According to r2SCAN+D3(BJ), CaK₂Se₂ in P3̄m1, #164 has a calculated band gap of 2.6 eV.

According to EAM (force field), Co₄Au₅ in I4/mmm, #139 (remark: doubtful: it relaxed to a cell whose proportions differ from the given one's by over 8%) has a lowest optical phonon at the zone centre (negative if imaginary) of 71.94 cm⁻¹.